First-principles data

crystal, space group, case, method, average DOS within approximately ±0.4 eV of the Fermi level [states/eV per atom]
B6N3SbP2, P31m, -, r2SCAN+SOC, 0.036
TiPtSe2Te2, P3m1, "Bi-for-Te substitution (Bi_Te) (site 2 of 4), doped with 8.33% bismuth", PBE+D3(BJ), 0.421